According to r2SCAN meta-GGA, Cs8(NO2)(N3)7 [Pc] has a net magnetic moment μ of 0.0 μB/atom.
At the r2SCAN meta-GGA level, V4Mn3Al [Im-3m] shows a K0 of 91 GPa.
According to r2SCAN meta-GGA, Ag4TiSn3Te8 [R-3m] has an atomic volume of 27 Å3/atom.
At the r2SCAN meta-GGA level, In19As14Te7 [P31m] shows an atomic volume of 31 Å3/atom.
According to r2SCAN+rVV10, a neutral Zn-site vacancy (V_{Zn}) in defect chalcopyrite zinc aluminum selenide has a net magnetic moment of the vacancy supercell relative to the pristine supercell of 2 μ_B.
At the r2SCAN+rVV10 level, NaMg2InTe4 [Pmn21] shows a K0 of 32 GPa.
According to HSE06 hybrid DFT, Ca2YGa3HfSi2O14 [C2] has an atomic volume of 12 Å3/atom.
At the r2SCAN meta-GGA level, interstitial H (H_{i}) in Ti7Al13 [P4/mmm] shows a single-atom hydrogen binding energy in the host of 0.95 eV, a ΔV_rel(H_i) of 0.2 Å3 and a Δμ_tot of the cell upon incorporation of a single H atom of 0.07 μ_B.
According to r2SCAN+rVV10, Zn26SnTe27 [Cm] (spin-unpolarized) has an atomic volume of 29 Å3/atom.
At the r2SCAN+rVV10 level, Sb4(AsN3)(N2)(N3)10 [P1] (spin-unpolarized) shows a formation energy from the elements of 0.6 eV atom⁻¹.
At the r2SCAN+rVV10 level, GaCrS3 [P31c] (remark: the magnetic order is undecided) shows a highest magnetic moment on any atom of 2.77 μ_B, a μ0M of 0.35 T and an energy advantage of parallel spin alignment over the best alternative arrangement of 0.0 meV per magnetic atom.
At the r2SCAN meta-GGA level, TaNiAs2 [Pnma] shows a G of 84 GPa and an elastic modulus (E) of 216 GPa.
According to r2SCAN+rVV10, θ-tantalum mononitride [P-6m2] has a density of 15.12 g cm⁻³, a cohesive energy Ec of 7.99 eV atom⁻¹ and a DOS(EF) of 0.027 per eV per atom. As measured, TaN (hexagonal, P-62m) has a density of 14.36 g/cm³ (theoretical (X-ray) density) and a cohesive energy of 7.8 eV per atom (atomization enthalpy at 298 K, thermochemical cycle).
At the rev-vdW-DF2 level, AgGa6Br6Cl5 [P1] shows a calculated Eg^dir of 1.37 eV.
According to r2SCAN meta-GGA, FeNi8Ga3 [P4/mmm] has a calculated band-gap energy of 0.0 eV.
At the r2SCAN meta-GGA level, interstitial H (H_{i}) in CaF2-type cobalt disilicide shows a single-atom hydrogen binding energy in the host of -0.88 eV, a ΔV_rel(H_i) of 2.8 Å3 and a Δμ_tot of the cell upon incorporation of a single H atom of 0.00 μ_B.